First-principles data

formula, symmetry, system, method, remark, result
copper, Fm-3m, "atomic Br_ads on the (100) face, unreconstructed vicinal (9 -1 1) face with terraces 11.4 Å across, ledges along [011] decorated with one Br per 7.6 Å, each binding to 2 edge-row Cu and 2 terrace Cu", r2SCAN+rVV10 on rescaled PBEsol geometries, not checked against measurements, relative energy ΔE with respect to the most favorable terrace site -0.03 eV
MeCpH on Rh(100), -, MeCpH: 1-methylcyclopentadiene, r2SCAN+rVV10//rev-vdW-DF2, the same calculation in rev-vdW-DF2 missed its lab check on binding energies, "ΔG of adsorption at 200 °C and a pressure of 10 Pa, harmonic adsorbate model -1.72 eV; ΔG of adsorption at 300 °C and a pressure of 10 Pa, harmonic adsorbate model -1.43 eV; ΔG of adsorption at 400 °C and a pressure of 10 Pa, harmonic adsorbate model -1.14 eV"
ceria (CeO2), Fm-3m, "vacancy of O, net spin 0 μB at charge +2 and 1 μB at charge +1", HSE06, -, (+1/+2) level relative to the valence band maximum 2.94 eV; (+1/+2) level's depth below the conduction band minimum 0.69 eV
hafnium silicate, I4_1/amd, "cobalt replacing hafnium (CoHf), ground-state configuration in each charge state", r2SCAN, the supercell may bias an open shell's anisotropy; a doubtful electronic state; not checked against measurements, "formation energy sensitivity to equibiaxial tensile strain in the (001) plane for the defect with charge 0, ∂E_form/∂ε 136 meV/%; lowest slope of formation energy vs. tensile strain among defect orientations, uniaxial stress along [100], charge 0 64 meV/%; strain sensitivity of the defect formation energy under [100] uniaxial tensile stress, signed maximum over orientations (q = 0) 64 meV/%"
amorphous SiO2 with 1.4 free OH groups per square nanometre, -, "ligand transfer O* + COCl2 → O-COCl* + Cl*, which hands Cl to a top Si atom (originally bonded to 4 O), cell area 1.45 nm²", rev-vdW-DF2//r2SCAN+rVV10, "not checked against measurements; one patch of a glass that a learned potential made; the site is in a strained three-membered ring; the surface is metastable, as it has a lower form", "ΔE_ads before reaction (negative if bound) -0.46 eV; energy of reaction, separated reactants to product -1.16 eV; reaction energy relative to the separated reactants, at the most favorable site found -1.42 eV"
"initially bare tetragonal SrTiO3(001), TiO2-ended, after replacing 5.0 O per nm² by 2 Br each", -, "reaction O(surface) + 2 HBr(g) → 2 Br(surface) + H2O(g), 1.21 nm² cell", rev-vdW-DF2//r2SCAN+rVV10, "not checked against measurements; a rebuilt layer, which a real surface needn't reach", mean ΔE_rxn from zero up to this coverage -1.28 eV; mean ΔE_rxn from 2.5 nm⁻² up to this coverage -0.76 eV
clean Si(001)-2×1, -, "band of the twist of GeH2 bonded to two Ge (one mode per cell) at the reacting site after the step Ge2H6(g) → Ge2H5* + H* (at the two atoms of one dimer (bare Ge and bare Ge)), 2.4 nm² cell", PBEsol, the product may have lower forms, harmonic wavenumber 584 cm^-1
As_Ga near the Al2O3/As-terminated GaAs(001) interface, -, "5.2 Å deep in GaAs at the lower interface 2, As-terminated GaAs(001)/Al2O3, 4 As neighbours", r2SCAN, one site in one model; shallow levels aren't counted, stable charge state at the VBM of GaAs 2 e; stable charge state at the CBM of GaAs 0.00 e
baddeleyite-type hafnium oxide, -, "arsenic replacing oxygen (AsO), threefold-coordinated O site, charge state +1, As relaxed off-site into an interstitial–vacancy-like configuration", HSE06, -, distance r(As–O) to the nearest O (counting atoms neighbouring As or its initial position) 1.97 Å; longitudinal spring constant between arsenic and its nearest oxygen atom among the neighbors of its relaxed and initial positions 7.4 eV/Å²; arsenic–oxygen separation (2nd closest O atom neighbouring As or its initial position) 2.49 Å; spring constant for stretching between arsenic and the 2nd closest oxygen atom adjacent to it or to its initial position 0.7 eV/Å²; distance r(As–Hf) to the nearest Hf (counting atoms neighbouring As or its initial position) 2.50 Å; longitudinal spring constant between arsenic and its nearest hafnium atom among the neighbors of its relaxed and initial positions 12.0 eV/Å²
β-Si3N4(0001) with 6.0 NH2 and 6.0 NH per nm², -, "etch step (*N)SiF3 + HCl(g) + NH3(g) → *NH + NH3(g) + SiClF3(g) (HCl breaking the last Si-N back bond, with NH3 as the proton's relay; once the site has reacted with 2 HF), 1.50 nm² cell", r2SCAN+rVV10, not checked against measurements; a proton is already shared or passed in the adsorbed state, simultaneous adsorption energy of both reactant molecules (below zero when bound) -1.76 eV
C-type (bixbyite) Y2O3(111) without adsorbates, -, "F atom (in F5Mo; bonded to Mo; F-Mo 1.86 Å) of reacted MoF6 (split into F5Mo (on O and Y) and F (on Y)), 0.52 nm⁻² coverage", r2SCAN ΔSCF on r2SCAN+rVV10 geometries, "not checked against measurements; other products may be lower; less sure, as electrons probably drifted into a level that the hole pulls down", "F 1s core-level shift (CLS) from the line of F bound to Mo in gas-phase MoF6 -3.50 eV; electronic relaxation part of the fluorine 1s XPS shift, referenced to F attached to Mo in MoF6 vapour -1.56 eV"
"ZnO, layered hexagonal, buckling suppressed by constraint, Be dopant on 8.33% of cation sites", -, "on a wurtzite-phase (0001) template at +2% epitaxial strain, single quasirandom Zn44Be4O48 supercell", PBEsol, not checked against measurements, total energy relative to the wurtzite-structure film 165.8 meV per formula unit